First-principles data

aqueous Si-O scission with H2PO4⁻ as the etching species (Si(OSiH3)3-OH cluster for SiO2), extra explicit waters: 3, etchant: 1 M, mechanism: associative by PBE0-D3(BJ)/SMD//B3LYP-D4 (remark: this method missed its lab check; the change with temperature is unreliable) => log10 of the pseudo-first-order Eyring rate constant per bond in s⁻¹ at 80 °C and 1 mol/L etchant 3.5, log10 of the pseudo-first-order Eyring rate constant per bond in s⁻¹ at 160 °C and 1 mol/L etchant 3.3
Ga–P bond cleavage in Ga(OH)2(H2O)-PH2 (a cluster model of GaP) by HF in aqueous solution, pathway with the entering group first bound to the metal, at 1 M etchant with 3 more explicit waters by DLPNO-CCSD(T)/CBS//B3LYP-D4 plus ωB97M-V/SMD solvation (remark: this method missed its lab check; the change with temperature is unreliable; the metal has fewer neighbors than in many solids, so may react far more easily than its film; the metal may hold too few waters; ωB97M-V's barriers on metals are below measured ones) => log10 of the pseudo-first-order Eyring rate constant per bond in s⁻¹ at 80 °C and 1 mol/L etchant 1.2
NH3-assisted Zr-O hydrolysis step in aqueous etching of ZrO2 (modeled by the Zr(OH)3-OZr(OH)3 cluster), 3 extra explicit H2O, [etchant] = 1 M, hydrolysis pathway by PBE0-D3(BJ)/SMD//B3LYP-D4 (remark: this method missed its lab check; the change with temperature is unreliable; rough, as its top isn't a saddle; the metal has fewer neighbors than in many solids, so may react far more easily than its film; the metal may hold too few waters; ωB97M-V's barriers on metals are below measured ones; forms with a further bridge, which can be much lower, were left out) => log10 of the pseudo-first-order Eyring rate constant per bond in s⁻¹ at 80 °C and 1 mol/L etchant 7.2
Mo–O bond cleavage in MoO2(OH)-OMoO2OH (a cluster model of MoO3) by HBr in aqueous solution, with 3 extra waters treated explicitly, 1 mol L⁻¹ preassembled etchant, metal first coordinates the incoming group by ωB97M-V/C-PCM//B3LYP-D4 (remark: this method missed its lab check; the change with temperature is unreliable; the vibrations don't confirm a saddle; the metal has fewer neighbors than in many solids, so may react far more easily than its film; the metal may hold too few waters; ωB97M-V's barriers on metals are below measured ones; forms with a further bridge, which can be much lower, were left out) => log₁₀(k_TST/s⁻¹) per bond (80 °C, [preassociated etchant] = 1 M) 5.0
the aqueous oxidation of the Si-Si bond of Si(OH)F-Si on an edge of a ten-atom cage cut from silicon and capped with H, as on a (100) face (a cluster model of silicon) by peracetic acid, 3 further explicit waters, etchant at 1 mol/L, multistep oxidation by ωB97M-V/C-PCM//B3LYP-D4 (remark: this method missed its lab check; the change with temperature is unreliable) => log10 of the pseudo-first-order Eyring rate constant per bond in s⁻¹ at 80 °C and 1 mol/L etchant -1.9
the aqueous cleavage of the Si-N bond of SiF3-NH2 (a cluster model of silicon nitride) by HF2⁻, 3 further explicit waters, etchant at 1 mol/L, associative path by r2SCAN-D4/SMD//B3LYP-D4 (remark: this method missed its lab check; the change with temperature is unreliable; another path, with a much lower barrier, may be taken instead; ωB97M-V's Si-N barriers are far below those from measured etch rates) => log10 of the pseudo-first-order Eyring rate constant per bond in s⁻¹ at 80 °C and 1 mol/L etchant 5.7
aqueous cleavage of the Ge-S bond of Ge(OH)3-SGeH3 (a cluster model of sulfur-passivated germanium) by water, associative reaction in pure water with 3 more waters included explicitly by LC-ωPBE-D3(BJ)/SMD//B3LYP-D4 (remark: this method missed its lab check; the change with temperature is unreliable) => lg(k/s⁻¹) per bond from Eyring theory in pure H2O at 80 °C -2.6, lg(k/s⁻¹) per bond from Eyring theory in pure H2O at 160 °C -1.7
HF2⁻-induced Si–Si bond breaking in water at a Si(OH)F-Si edge position of the H-passivated Si10 cage mimicking Si(100), extra explicit waters: 3, etchant: 1 M, mechanism: associative by LC-ωPBE-D3(BJ)/SMD//B3LYP-D4 (remark: this method missed its lab check; the change with temperature is unreliable) => log10 of the pseudo-first-order Eyring rate constant per bond in s⁻¹ at 80 °C and 1 mol/L etchant 2.7
aqueous cleavage of the Si-O bond of SiF2-O in the ring SiF2O(SiH2O)4 (a cluster model of SiO2) by water (helped by H3PO4), extra explicit waters: 3, etchant: 1 M, mechanism: associative by PBE0-D3(BJ)/SMD//B3LYP-D4 (remark: this method missed its lab check; the change with temperature is unreliable) => log10 of the pseudo-first-order Eyring rate constant per bond in s⁻¹ at 80 °C and 1 mol/L etchant 2.4, log10 of the pseudo-first-order Eyring rate constant per bond in s⁻¹ at 160 °C and 1 mol/L etchant 2.1
the aqueous cleavage of the Ge-Si bond of Ge(SiH3)(OH)2-SiH3 (a cluster model of SiGe) by HF2⁻, 3 further explicit waters, etchant at 1 mol/L, associative path by DLPNO-CCSD(T)/CBS//B3LYP-D4 plus ωB97M-V/SMD solvation (remark: this method missed its lab check; the change with temperature is unreliable; ωB97M-V's barriers for Ge and SiGe are far above those from measured etch rates) => log10 of the pseudo-first-order Eyring rate constant per bond in s⁻¹ at 80 °C and 1 mol/L etchant -10.6
Si–N bond scission by aqueous HF/CH3COOH in the SiN_x model cluster Si(OH)3-N(SiH3)2, associative route in 1 M pre-associated etchant with 3 extra explicit solvent waters by r2SCAN-D4/SMD//B3LYP-D4 (remark: this method missed its lab check; the change with temperature is unreliable; ωB97M-V's Si-N barriers are far below those from measured etch rates) => log₁₀(k_TST/s⁻¹) per bond (80 °C, [preassociated etchant] = 1 M) 3.0
the aqueous cleavage of the Si-F bond of Si(SiH3)3-F (a cluster model of silicon after a halogen's etch) by OH⁻, 4 further explicit waters, etchant at 1 mol/L, associative path by LC-ωPBE-D3(BJ)/SMD//B3LYP-D4 (remark: this method missed its lab check; the change with temperature is unreliable) => log10 of the pseudo-first-order Eyring rate constant per bond in s⁻¹ at 80 °C and 1 mol/L etchant 9.1
Ga–O bond cleavage in Ga(OH)2(H2O)-OGa(OH)2(H2O) (a cluster model of Ga2O3) by H3PO4 in aqueous solution, pathway with the entering group first bound to the metal, at 1 M etchant with 3 more explicit waters by r2SCAN-D4/SMD//B3LYP-D4 (remark: this method missed its lab check; the change with temperature is unreliable; the metal has fewer neighbors than in many solids, so may react far more easily than its film; the metal may hold too few waters; ωB97M-V's barriers on metals are below measured ones; forms with a further bridge, which can be much lower, were left out) => log10 of the pseudo-first-order Eyring rate constant per bond in s⁻¹ at 80 °C and 1 mol/L etchant 8.3, log10 of the pseudo-first-order Eyring rate constant per bond in s⁻¹ at 160 °C and 1 mol/L etchant 9.2
the aqueous oxidation of the Si-Si bond of Si(SiH3)F2-SiH3 (a cluster model of silicon) by peracetic acid, 3 further explicit waters, etchant at 1 mol/L, multistep oxidation by ωB97M-V/C-PCM//B3LYP-D4 (remark: this method missed its lab check; the change with temperature is unreliable) => log10 of the pseudo-first-order Eyring rate constant per bond in s⁻¹ at 80 °C and 1 mol/L etchant 0.6
bond-cleaving attack of F⁻ in water on the Ti–N bond of TiF3-NH2 (a model cluster for an oxidized Ti nitride surface), pathway with the entering group first bound to the metal, at 1 M etchant with 3 more explicit waters by ωB97M-V/C-PCM//B3LYP-D4 (remark: this method missed its lab check; the change with temperature is unreliable; the metal has fewer neighbors than in many solids, so may react far more easily than its film; the metal may hold too few waters; ωB97M-V's barriers on metals are below measured ones) => log10 of the pseudo-first-order Eyring rate constant per bond in s⁻¹ at 80 °C and 1 mol/L etchant 7.3
acid hydrolysis of the Ge–O bond in the GeO2 cluster model GeCl3-OGeH3 by aqueous H3O⁺, extra explicit waters: 3, etchant: 1 M, mechanism: associative by r2SCAN-D4/SMD//B3LYP-D4 (remark: this method missed its lab check; the change with temperature is unreliable) => log10 of the pseudo-first-order Eyring rate constant per bond in s⁻¹ at 80 °C and 1 mol/L etchant 1.7, log10 of the pseudo-first-order Eyring rate constant per bond in s⁻¹ at 160 °C and 1 mol/L etchant 1.9
the aqueous oxidation of the Si-H bond of Si(SiH3)(OH)2-H (a cluster model of silicon) by peracetic acid, 3 further explicit waters, etchant at 1 mol/L, multistep oxidation by r2SCAN-D4/SMD//B3LYP-D4 (remark: this method missed its lab check; the change with temperature is unreliable) => log10 of the pseudo-first-order Eyring rate constant per bond in s⁻¹ at 80 °C and 1 mol/L etchant 3.3
NH3-facilitated reaction of water with Si(SiH3)2(OH)-SiH3 (a silicon cluster model) that breaks the Si–Si bond in aqueous solution, extra explicit waters: 3, etchant: 1 M, mechanism: associative by PBE0-D3(BJ)/SMD//B3LYP-D4 (remark: this method missed its lab check; the change with temperature is unreliable; rough, as its top isn't a saddle) => log10 of the pseudo-first-order Eyring rate constant per bond in s⁻¹ at 80 °C and 1 mol/L etchant -1.2
the aqueous cleavage of the Al-O bond of Al(OH)2(H2O)-OSi(OH)3 (a cluster model of a silicate of Al) by HF with H3O⁺, 3 further explicit waters, etchant at 1 mol/L, its parts already together, a path on which the metal first binds the new group by PBE0-D3(BJ)/SMD//B3LYP-D4 (remark: this method missed its lab check; the change with temperature is unreliable; the metal has fewer neighbors than in many solids, so may react far more easily than its film; the metal may hold too few waters; ωB97M-V's barriers on metals are below measured ones; forms with a further bridge, which can be much lower, were left out) => log₁₀(k_TST/s⁻¹) per bond (80 °C, [preassociated etchant] = 1 M) 3.2
F⁻ attack on a SiH2(OH)-Ge(GeH3)3 cluster representing SiGe with Si–Ge bond rupture in aqueous medium, extra explicit waters: 3, etchant: 1 M, mechanism: associative by ωB97M-V/C-PCM//B3LYP-D4 (remark: this method missed its lab check; the change with temperature is unreliable; ωB97M-V's barriers for Ge and SiGe are far above those from measured etch rates) => log10 of the pseudo-first-order Eyring rate constant per bond in s⁻¹ at 80 °C and 1 mol/L etchant 5.7
F⁻ attack on a Ge(SiH3)(OH)2-SiH3 cluster representing SiGe with Ge–Si bond rupture in aqueous medium, no further explicit waters, etchant at 1 mol/L, associative path by ωB97M-V/C-PCM//B3LYP-D4 (remark: this method missed its lab check; the change with temperature is unreliable; with so few waters the separated reactants lie too high, so the etchant seems too reactive; ωB97M-V's barriers for Ge and SiGe are far above those from measured etch rates) => log10 of the pseudo-first-order Eyring rate constant per bond in s⁻¹ at 80 °C and 1 mol/L etchant 0.7
aqueous In-O scission with OH⁻ as the etching species (In(OH)F(H2O)-OIn(OH)2(H2O) cluster for In2O3), 3 extra explicit H2O, [etchant] = 1 M, hydrolysis pathway by PBE0-D3(BJ)/SMD//B3LYP-D4 (remark: this method missed its lab check; the change with temperature is unreliable; the metal has fewer neighbors than in many solids, so may react far more easily than its film; the metal may hold too few waters; ωB97M-V's barriers on metals are below measured ones; forms with a further bridge, which can be much lower, were left out) => log10 of the pseudo-first-order Eyring rate constant per bond in s⁻¹ at 80 °C and 1 mol/L etchant 8.4
aqueous-phase attack of the HF2⁻ ion that cleaves the Si–N bond of Si(OH)3-N(SiH3)2 (a cluster representing silicon nitride), extra explicit waters: 3, etchant: 1 M, mechanism: associative by PBE0-D3(BJ)/SMD//B3LYP-D4 (remark: this method missed its lab check; the change with temperature is unreliable; ωB97M-V's Si-N barriers are far below those from measured etch rates) => log10 of the pseudo-first-order Eyring rate constant per bond in s⁻¹ at 80 °C and 1 mol/L etchant 1.3
breaking of the Y-O bond by H3PO4(aq) in yttrium silicate modeled as the cluster Y(OH)2(H2O)-OSi(OH)3, pathway with the entering group first bound to the metal, at 1 M etchant with 3 more explicit waters by PBE0-D3(BJ)/SMD//B3LYP-D4 (remark: this method missed its lab check; the change with temperature is unreliable; rough, as its top isn't a saddle; the metal has fewer neighbors than in many solids, so may react far more easily than its film; the metal may hold too few waters; ωB97M-V's barriers on metals are below measured ones; forms with a further bridge, which can be much lower, were left out) => log10 of the pseudo-first-order Eyring rate constant per bond in s⁻¹ at 80 °C and 1 mol/L etchant 6.9, log10 of the pseudo-first-order Eyring rate constant per bond in s⁻¹ at 160 °C and 1 mol/L etchant 8.0